With SevenNet-l3i5 (machine-learned potential), we obtain for W3P2N (P-62c) an E_form of -0.2 eV atom⁻¹.
Calculations on orthorhombic CaGe2O5 with LDA (remark: doubtful: it includes the strain energy of another functional's geometry) yield an E_form of -2.5 eV atom⁻¹.
Calculations on a sheet of Pd2S3 (Pmmn) (1 layer) with MS-B86bl (remark: doubtful: it includes the strain energy of another functional's geometry) yield an E_form of -0.3 eV atom⁻¹.
Calculations on LuCu6O8 (Fm-3m) with r²SCAN yield an E_form of -1.2 eV atom⁻¹.